Task: estimate the rev-vdW-DF2 result for the CHCHCCHCH* + O* → CHCHCCHC* + OH* step on the (100) surface of Ir (remark: this method missed its lab check; a lower minimum lies just before the saddle).
Answer: E_TS − E_IS, with the reactants adsorbed separately as the initial state 0.65 eV

Q: What does RPBE//rev-vdW-DF2 give for the reaction MoCp(CO)2(NO)* + O* → Mo(cyclo[CCHCHCHCH])(CO)2(NO)* + OH* on Mo(110) precovered with 11.4 O per nm² (1.75 nm² cell) (remark: the layer rearranges into a higher form than its reference, and a lower one may exist; the layer rearranges into a lower form than its reference; the layer has a lower arrangement that the search missed)?
A: The E_TS − E_IS, with the reactants adsorbed separately as the initial state is 2.20 eV.

Q: What does optB88-vdW//rev-vdW-DF2 give for the reaction Rh(C2H4)2(acac)* + O* → Rh(C2H4)2* + CH3C(O)2CHC(CH3)O* on Rh(100) (acac: acetylacetonate) (remark: the same calculation in rev-vdW-DF2 missed its lab check; only an estimate, as no saddle converged)?
A: The E_TS − E_IS, with the reactants adsorbed separately as the initial state is 1.76 eV.

Task: estimate the RPBE//rev-vdW-DF2 result for TiBr₄* + H* → TiBr₃* + HBr* on Si-terminated C54-TiSi₂(111) at a precoverage of 17.6 H/nm² (1.36 nm² cell) (remark: the surface itself rearranges; an adsorbed state may be short-lived; the layer has a lower arrangement that the search missed; the barrier may be too high, as the path starts above the reactants' lowest state; the layer rearranges into a higher form than its reference, and a lower one may exist; the search may have missed a lower arrangement of the layer; may include a further rebuilding of the surface; the path's real top is probably higher; only an estimate, as no saddle converged).
Answer: E_TS − E_IS, with the reactants adsorbed separately as the initial state 2.68 eV

Task: estimate the r2SCAN+rVV10//rev-vdW-DF2 result for the reaction Ru(CH2CHCHCH2)(PhEt)* + O* → Ru(CH2CHCHCH2)* + cyclo[C(CH2CH3)(O)CHCHCHCHCH]* on Ru(0001) precovered with 7.5 O per nm² (1.59 nm² cell, PhEt: ethylbenzene) (remark: the same calculation in rev-vdW-DF2 missed its lab check on clean surfaces' barriers; an adsorbate's ring lies on the surface, and has nearly left its metal; an adsorbed state may be short-lived; the barrier may be far too high, as the path may not begin at the reactant's lowest pose; the barrier may be too low, as DFT didn't follow the whole path; DFT didn't follow the whole path).
Answer: E_TS − E_IS, with the reactants adsorbed separately as the initial state 1.48 eV